Simulation summary

Compound  Space group  System  Method  Remark  Result
PtAu3(11-20)  R-3m, rhombohedral  7.1 Å film  PBEsol  doubtful  density of states within about 0.2 eV of the Fermi level 0.508 states/eV per atom
YScAu2Ga2(11-20)  P-3m1, trigonal  6.6 Å film  r²SCAN  -  density of states within about 0.2 eV of the Fermi level 0.712 states/eV per atom
TiNbVIr(110)  F-43m, cubic  8.7 Å film  HSE06  -  density of states within about 0.2 eV of the Fermi level 0.592 states/eV per atom
Pt7Sn3(100)  C2/m, monoclinic  7.6 Å film  r2SCAN+SOC  -  density of states within about 0.2 eV of the Fermi level 0.475 states/eV per atom
Ta2NbAl2  -  thin film exposing the (100) face, about 14 Å thick (on the ordered crystal's own axes), with Zn for the outermost Al  optB88-vdW  -  density of states within about 0.2 eV of the Fermi level 0.736 states/eV per atom
HfZrN2  P6_3/mmc, hexagonal  -  GAM  -  density of states within about 0.2 eV of the Fermi level 0.087 states/eV per atom
Hf2ZrNbS8  Pm  sheet, 1 layer  vdW-DF3-opt2  -  density of states within about 0.2 eV of the Fermi level 0.356 states/eV per atom
CaTl3(311)  Pm-3m, cubic  5.7 Å film  HSE06  doubtful  density of states within about 0.2 eV of the Fermi level 0.380 states/eV per atom
Ca2MgIn6(11-20)  P-3m1, trigonal  9.6 Å film  HSE12s  -  density of states within about 0.2 eV of the Fermi level 0.485 states/eV per atom
Sc2PdCuAl4  Amm2, orthorhombic  -  rev-vdW-DF2  -  density of states within about 0.2 eV of the Fermi level 0.325 states/eV per atom
Nb2Mo2CN3  P2/m  (110) surface, 5.1 Å film  PBEsol  -  density of states within about 0.2 eV of the Fermi level 0.693 states/eV per atom
Mg4Rh2SnGe  P-6m2  (11-20) surface, 11.0 Å film  HSE06  -  density of states within about 0.2 eV of the Fermi level 0.317 states/eV per atom
Hf2Pd2Au(001)  Cmcm, orthorhombic  9.7 Å film  PBEsol  -  density of states within about 0.2 eV of the Fermi level 0.698 states/eV per atom
Ta4GaGeC2(11-20)  P-6m2, hexagonal  4.7 Å film  PBEsol  doubtful  density of states within about 0.2 eV of the Fermi level 0.394 states/eV per atom
Y5PtSe4(100)  I4/mmm, tetragonal  8.0 Å film  r²SCAN  -  density of states within about 0.2 eV of the Fermi level 0.591 states/eV per atom
Ru4Rh3Ni(11-20)  P-6m2, hexagonal  4.0 Å film  PBEsol  -  density of states within about 0.2 eV of the Fermi level 1.907 states/eV per atom; spin polarisation near the Fermi level -0.42 %; largest spin moment on one atom 0.658 μB
Sr2CoCuP2  P-6m2  -  PBEsol  -  density of states within about 0.2 eV of the Fermi level 0.660 states/eV per atom; spin polarisation near the Fermi level -2.25 %; shear modulus (Hill average) 43.29 GPa; Young's modulus (Hill average) 109.7 GPa; elastic constant C11 149.1 GPa; elastic constant C12 54.11 GPa
Mg4IrPtIn2(11-20)  P-6m2, hexagonal  4.6 Å film  PBEsol  doubtful  density of states within about 0.2 eV of the Fermi level 0.442 states/eV per atom
NiCuAl2  Fm-3m  (110) surface, 10.3 Å film  PBEsol  doubtful  density of states within about 0.2 eV of the Fermi level 0.341 states/eV per atom
MgAg2Cu  Fm-3m  (110) surface, 4.4 Å film  HSE06  doubtful  density of states within about 0.2 eV of the Fermi level 0.340 states/eV per atom
Y3IrO(100)  Cmcm, orthorhombic  3.7 Å film  r²SCAN  doubtful  density of states within about 0.2 eV of the Fermi level 0.774 states/eV per atom
La2Pd6In(10-11)  P-3m1, trigonal  3.9 Å film  r²SCAN  -  density of states within about 0.2 eV of the Fermi level 0.509 states/eV per atom
AuAg8(100)  I4/mmm, tetragonal  4.3 Å film  PBEsol  doubtful  density of states within about 0.2 eV of the Fermi level 0.265 states/eV per atom
Ca5Pd4Au  P4/mmm, tetragonal  -  HISS  doubtful  density of states within about 0.2 eV of the Fermi level 0.297 states/eV per atom